Calculated properties

Compound & Symmetry & Method & Theoretical least direct gap [eV] \\
\hline
LiGeBr3 & Pna21 & HSE & 4.20 \\
trigonal Zn$_{2}$P$_{2}$Se$_{6}$ (zinc phosphorus triselenide) & P-31m, No. 162 & HSE & 2.14 \\
trigonal Bi1 Mg3 Sb1 & P3m1, No. 156 & HSE & 0.99 \\
orthorhombic N5 Nb1 Ta2 & Cmcm, No. 63 & HSE & 2.04 \\